Calculated properties

r²SCAN predicts that Cu2HgGeS2Te2 (Fmm2) has a formation energy from the elements of -0.22 eV atom⁻¹.
HSE gives Bi_Cu in roquesite (copper indium disulfide) (site fraction 1/8) (remark: doubtful: it includes the strain energy of another functional's geometry) an energy of substitution of 2.78 eV.
GGA-PBEsol predicts that Ag3PSe4 (Pmn21) has a polycrystalline shear modulus in the Voigt-Reuss-Hill approximation of 12.20 GPa, a VRH Young's modulus of 33.71 GPa, a ν (Hill average) of 0.382, a longitudinal acoustic velocity (polycrystalline average) of 3.269 km s⁻¹, a transverse acoustic velocity vT in polycrystalline form of 1.429 km s⁻¹ and an elastic Debye temperature θD of 168.2 K.
r²SCAN gives P_Se (site 2 of 2) in Cu2Al2Se3Te (C2) (site fraction 1/12) a lattice parameter along the a axis of 12.59 Å, a unit-cell parameter b of 5.674 Å, a cell parameter along the c axis of 5.707 Å, a mean dopant–neighbour distance over the 4 closest atoms of 2.279 Å and a relative change in volume per atom of -0.675 %.
r²SCAN predicts that Sc3Pd2Al2Ga2 (Pm) has a crystallographic density Dx of 5.676 g/cm³, an average nearest-neighbour interatomic distance of 2.660 Å, a unit-cell parameter b of 4.023 Å, a cell parameter along the c axis of 6.745 Å, an angle between the a and c axes of the conventional cell of 119.6 ° and a mean bond length at the Ga site for 4-fold coordination of 2.653 Å.
GGA-PBEsol predicts that the Ni2AgAl3(11-20) surface (P3m1) (film thickness 5.6 Å) has a work function φ of 4.34 eV.
HSE12 gives the MgHgSe2(110) surface (I-42d) (film thickness 4.2 Å) an electron affinity χ of 3.48 eV.
WC gives HfZr3Si8 (Cm) a calculated electronic band gap of 0.00 eV.
GGA-PBEsol gives Vac_Al^{0} in RbAlC2O6 (R-3) (40 atoms per supercell, pure elements as reference) a formation enthalpy of 12.05 eV.
GGA-PBEsol predicts that Vac_Eu^{0} in Eu2PI (R-3m) (supercell of 28 atoms) (remark: doubtful: the average over energy may be far from the value at the Fermi level itself, and can even change the other way) has a near-Fermi-level density of states (DOS, window half-width ≈ 0.4 eV) of 3.547 states/eV per atom.
HSE gives the (001) surface of Cr4SnS8 (F-43m) (5.0 Å film) (remark: doubtful: it includes the strain energy of another functional's geometry) a surface energy per unit area of 0.34 J/m².
PET-OMat-S (machine-learned potential) predicts that Pd3Ni7 (P-6m2) has an elastic stiffness constant C44 of 39.02 GPa and a ν (Hill average) of 0.364.